DFT results

Crystal & Symmetry & Case & Theory & Result \\
\hline
CdFe$_2$O$_4$ & Imma & - & SevenNet-l3i5 (machine-learned potential) & volume per atom 12 A^3/atom \\
Mn$_2$In$_3$ & P4/m & on the lattice of Ti2In3 & HISS & density of states N(E) averaged over approximately E$_F$ ± 0.2 eV 0.303 states/eV per atom; near-E$_F$ spin polarization -14.65 %; max. atomic spin moment m$_s$ 4.476 μ_B \\